DFT results

| Compound | Space group | Case | Method | Remark | Result |
|---|---|---|---|---|---|
| Al | Fm$\bar{3}$m, #225 | in tension along [210], other stresses relaxed | RPBE | - | true tensile stress at 15% strain 5.01 GPa; true tensile stress at 16.2% strain 4.93 GPa; true tensile stress at 17.5% strain 4.75 GPa |
| aluminum nitride (AlN) | P6$_{3}$mc, #186 | periodically ordered alloy containing 1 Y_Al per 8 Al lattice sites, wurtzite structure, neutral Al7YN8 cell of symmetry P3m1, in tension along [0001], other stresses relaxed | DFT-r2SCAN | - | true tensile stress at 13.8% strain 30.0 GPa; true tensile stress at 15% strain 24.3 GPa |
| Si | Fd$\bar{3}$m, #227 | under a constant hydrostatic pressure of 4 GPa, in tension along [100], other stresses relaxed, stress and strain counted from the hydrostatic state | RPBE | - | true tensile stress at 1% strain 1.28 GPa; true tensile stress at 2.5% strain 3.25 GPa; true tensile stress at 5% strain 6.66 GPa; true tensile stress at 7.5% strain 10.2 GPa; true tensile stress at 10% strain 13.7 GPa; true tensile stress at 12.5% strain 17.2 GPa |
| gallium arsenide (GaAs) | F$\bar{4}$3m, #216 | periodically ordered alloy containing 1 Sc_Ga per 8 Ga lattice sites, neutral Ga7ScAs8 cell of symmetry F-43m, in tension along [111], other stresses relaxed | DFT-r2SCAN | - | true tensile stress at 1% strain 1.08 GPa; true tensile stress at 2.5% strain 2.67 GPa; true tensile stress at 5% strain 5.18 GPa; true tensile stress at 7.5% strain 7.43 GPa; true tensile stress at 10% strain 9.26 GPa; true tensile stress at 12.5% strain 10.5 GPa |
| gallium nitride (GaN) | P6$_{3}$mc, #186 | periodically ordered alloy containing 1 In_Ga per 4 Ga lattice sites, wurtzite structure, neutral Ga3InN4 cell of symmetry P3m1, In fills whole (0001) planes, in tension along [0001], other stresses relaxed | RPBE | - | true tensile stress at 1% strain 2.74 GPa; true tensile stress at 2.5% strain 6.75 GPa; true tensile stress at 5% strain 13.0 GPa; true tensile stress at 7.5% strain 18.4 GPa; true tensile stress at 10% strain 22.4 GPa; true tensile stress at 12.5% strain 24.2 GPa |
| Mo | Im-3m | in tension along [110], other stresses relaxed | DFT-r2SCAN | - | true tensile stress at 1% strain 2.92 GPa; true tensile stress at 2.5% strain 7.35 GPa; true tensile stress at 5% strain 14.2 GPa; true tensile stress at 7.5% strain 20.4 GPa; true tensile stress at 10% strain 25.3 GPa; true tensile stress at 12.5% strain 29.2 GPa |
| intermetallic RuAl | Pm$\bar{3}$m, #221 | in tension along [111], other stresses relaxed | RPBE | past the first instability in r2SCAN | true tensile stress at 15% strain 20.8 GPa; true tensile stress at 17.5% strain 21.0 GPa; true tensile stress at 20% strain 20.6 GPa; true tensile stress at 22.5% strain 20.6 GPa; true tensile stress at 25% strain 20.7 GPa; true tensile stress at 27.5% strain 20.7 GPa |
| magnesium oxide (MgO) | Fm$\bar{3}$m, #225 | in tension along [111], other stresses relaxed | DFT-r2SCAN | past the first instability in r2SCAN | true tensile stress at 47.5% strain 78.2 GPa; true tensile stress at 50% strain 77.5 GPa |
| Ir | Fm$\bar{3}$m, #225 | in tension along [210], other stresses relaxed | RPBE | past the first instability in r2SCAN | true tensile stress at 8.8% strain 28.4 GPa; true tensile stress at 10% strain 29.1 GPa; true tensile stress at 11.2% strain 28.6 GPa; true tensile stress at 12.5% strain 27.0 GPa |
| In | I4/mmm | body-centred tetragonal structure, in tension along [100], other stresses relaxed | DFT-PBEsol | in r2SCAN the structure is unstable, or nearly so, even before it's strained; so low a stress is rough, and there may be a later peak | true tensile stress at 1% strain 0.16 GPa |
| Ta | Im$\bar{3}$m, #229 | under a constant hydrostatic tension of 2 GPa, in tension along [100], other stresses relaxed, stress and strain counted from the hydrostatic state | RPBE | - | true tensile stress at 15% strain 11.7 GPa; true tensile stress at 16.6% strain 11.9 GPa; true tensile stress at 17.5% strain 11.8 GPa; true tensile stress at 18.1% strain 11.7 GPa; true tensile stress at 18.8% strain 11.3 GPa; true tensile stress at 20% strain 10.5 GPa |
| calcium fluoride (CaF$_{2}$) | Fm$\bar{3}$m, #225 | fluorite-type structure, in tension along [100], other stresses relaxed | DFT-r2SCAN | past the first instability in r2SCAN | true tensile stress at 27.5% strain 32.6 GPa; true tensile stress at 30% strain 34.5 GPa; true tensile stress at 32.5% strain 36.1 GPa; true tensile stress at 35% strain 37.4 GPa; true tensile stress at 37.5% strain 38.6 GPa; true tensile stress at 40% strain 39.6 GPa |
| SiC | F-43m | in tension along [111], other stresses relaxed | RPBE | - | true tensile stress at 15% strain 43.0 GPa; true tensile stress at 16.2% strain 42.5 GPa; true tensile stress at 17.5% strain 41.2 GPa |
| WSi2 | I4/mmm | C11b structure, under a constant hydrostatic pressure of 8 GPa, in tension along [001], other stresses relaxed, stress and strain counted from the hydrostatic state | DFT-r2SCAN | - | true tensile stress at 1% strain 5.82 GPa; true tensile stress at 2.5% strain 13.7 GPa; true tensile stress at 5% strain 24.5 GPa; true tensile stress at 7.5% strain 32.7 GPa |
| Ge | Fd$\bar{3}$m, #227 | under a constant hydrostatic pressure of 4 GPa, in tension along [111], other stresses relaxed, stress and strain counted from the hydrostatic state | DFT-r2SCAN | - | true tensile stress at 1% strain 1.68 GPa; true tensile stress at 2.5% strain 4.19 GPa; true tensile stress at 5% strain 7.93 GPa; true tensile stress at 7.5% strain 11.2 GPa; true tensile stress at 10% strain 14.0 GPa; true tensile stress at 12.5% strain 16.1 GPa |
| barium titanium oxide (BaTiO$_{3}$) | P4mm, #99 | tetragonal perovskite structure, in tension along [100], other stresses relaxed | DFT-r2SCAN | in r2SCAN the structure is unstable, or nearly so, even before it's strained | true tensile stress at 15% strain 19.2 GPa; true tensile stress at 17.5% strain 20.3 GPa; true tensile stress at 20% strain 21.0 GPa; true tensile stress at 22.5% strain 21.4 GPa; true tensile stress at 25% strain 21.5 GPa; true tensile stress at 27.5% strain 21.4 GPa |